Simulation summary

## hexagonal Ti4AlSiN2 in No. 187, (11-20) surface plane, 4.4 Å slab
DFT-LDA results
computed band gap: 0.0 eV

## cubic LiMoOsAl in No. 216
vdW-DF-cx results
computed band gap: 0.0 eV

## KHSeO3 in P-1, (001) surface, 11.7 Å film
HISS results
computed band gap: 6.3 eV

## orthorhombic Ca2LaIr in No. 62, (100) surface plane, 7.5 Å slab
mBEEF results
computed band gap: 0.0 eV

## tetragonal CaPdCuGa2 in No. 119, (100) surface plane, 8.5 Å slab
HISS results
computed band gap: 0.0 eV

## SrPt4Sb4P2 in Cc
TPSS results
remark: doubtful: the gap is so narrow that the bands may be crossed or inverted
computed band gap: 0.1 eV

## cubic Hg3PbTe4 in No. 221
DFT (PBEsol) results
computed band gap: 0.0 eV

## cubic V7Pd in No. 229
HISS results
computed band gap: 0.0 eV

## trigonal AuSnBi in No. 156, (11-20) surface plane, 4.2 Å slab
hybrid DFT (HSE06) results
computed band gap: 0.0 eV

## triclinic CaScMg4Cu4 in No. 2
AM05 results
computed band gap: 0.0 eV

## Ba2MnB2O6 in C2/m, (010) surface, 8.0 Å film
hybrid DFT (HSE06) results
remark: not the ground state
computed band gap: 3.6 eV

## Pt4Cu5Al in P-1, (100) surface, 8.4 Å film
BEEF-vdW results
computed band gap: 0.0 eV

## monoclinic SnZnGe2O6 in No. 15, (010) surface plane, 10.2 Å slab
HISS results
computed band gap: 3.6 eV

## tetragonal Hf4Ru5Sn in No. 123
hybrid DFT (HSE06) results
computed band gap: 0.0 eV

## rhombohedral Cs5CuBi2 in No. 166
hybrid DFT (HSE06) results
computed band gap: 1.0 eV

## BaPdInSn2 in I4mm, (100) surface, 4.8 Å film
r²SCAN+SOC results
computed band gap: 0.0 eV